## lanthanum bismuth sulfide (La3Bi2S) (P-3m1), (11-20) face, slab thickness = 8.9 Å
HISS results
remark: doubtful
workfunction: 3.2 eV

## Zn2NI(001) surface (Pnma), slab thickness = 11.8 Å
HSE06 results
computed band gap: 2.8 eV

## PtPd9Bi2 (P4/mmm), neutral Bi interstitial, 24-atom cell, from the pure elements
HSE06 results
remark: doubtful: it includes the strain energy of another functional's geometry
E_form: 2.9 eV

## ordered V3As0.5P0.5 (Pm-3)
PBEsol+DMFT results
maximum dynamically screened moment of a d shell in the paramagnetic state: 0.118 μB
largest instantaneous d-electron local moment: 1.844 μB
quasi-particle mass in units of the bare band mass: 1.244

## calcium bismuth oxide (CaBiO3) (R3)
HSE06 results
computed maximum gap around the Fermi energy: 3.251 eV
computed ε(lowest unoccupied) − ε(highest occupied): 3.251 eV

## scheelite-type strontium molybdate (I41/a)
TASK results
directionally averaged hole effective mass (harmonic mean): 2.929 mₑ

## MoWO3 (R3c)
HSE06 results
computed band gap: 0.0 eV

## cesium barium zinc sulfide (Cs2BaZn2S4) (C2/m)
HSE06 results
average distance from Zn to its 4 nearest neighbors: 2.423 Å

## ScSbSe2Te (Cm), two-dimensional structure, 2-layer stack
HSE06+D3 results
energy of cleavage: 0.3 J m⁻²

## Ga3AlN2As2 (Pm), neutral Al-on-As antisite (next to 1 Al and 3 Ga), 32-atom cell, from the pure elements
r2SCAN+SOC results
remark: doubtful: it includes the strain energy of another functional's geometry
E_form: 1.9 eV

## lithium vanadium titanium selenide (LiVTiSe4) (Cm), (010) face, slab thickness = 3.5 Å
r²SCAN results
ionisation energy: 5.8 eV

## scandium indium gallium nitride (ScIn4GaN6) (P3), neutral In monovacancy (V(In)) (site 1 of 2), pure-element reservoirs, 36-atom supercell
SevenNet-l3i5 (machine-learned potential) results
E_form: 5.6 eV

## L12 TiRh3, Pt substitutional on Ti (Pt(Ti)), 1 of 8 replaced
HSE06 results
remark: doubtful: it includes the strain energy of another functional's geometry
substitution energy: 3.3 eV

## tantalum iron telluride (TaFeTe2) (P3m1), two-dimensional structure, 2-layer stack
rVV10 results
density of states within about 0.2 eV of the Fermi energy: 0.496 states/eV per atom
spin polarisation of the electronic states near the Fermi level: -66.29 %
maximum local spin moment: 0.993 μB

## Ni8Cu3 intermetallic (C2/m), neutral Cu-on-Ni antisite defect (Cu(Ni)) (next to 2 Cu and 10 Ni), in the nickel-rich limit, using a cell of 33 atoms
PET-OMat-S (machine-learned potential) results
E_form: 0.0 eV

## Al4CS4 (Cmc21)
PBEsol results
directionally averaged hole effective mass (harmonic mean): 0.838 mₑ

## Hf2ZrC2N (P3m1)
optB86b-vdW results
density of states within about 0.4 eV of the Fermi energy: 0.179 states/eV per atom

## ScBi3Sb2Te9 (P3m1), neutral Cu at an interstitial site (Cu(i)), pure-element reservoirs, 45-atom supercell
r2SCAN+D3(BJ)+SOC results
remark: doubtful: it includes the strain energy of another functional's geometry
E_form: 0.3 eV

## La3RhAg2In3 intermetallic (P-62m), (10-10) face, slab thickness = 6.5 Å
r2SCAN+SOC results
workfunction: 2.5 eV

## NiV2Se6 (C2/m), sheet, 1 layer
HSE06+D3(BJ) results
workfunction: 5.3 eV

## copper chromium disulfide (R3m), neutral Cr monovacancy (V(Cr)), 28-atom supercell
PBEsol results
remark: doubtful: the moment doesn't fit the electron count, so bands are partly filled on this k-mesh
total magnetization of the cell: 15.15 μB
maximum local spin moment: 2.631 μB

## Al4Mo (Cm, no. 8), bismuth atom occupying an aluminum lattice site (site 1 of 7), 2.08% Bi doping
HSE06 results
density of states within about 0.4 eV of the Fermi energy: 0.180 states/eV per atom

## MgPSe3 (R-3), sheet, 3 layers
rVV10 results
ionisation energy: 6.1 eV

## hafnium ditelluride (P-3m1), neutral Hf monovacancy (V(Hf)), -2.4% biaxial strain in the (0001) plane, 27-atom supercell
rev-vdW-DF2 results
mean radial displacement of the defect's first coordination shell (positive outward): -0.026 Å
largest displacement of a host atom: 0.045 Å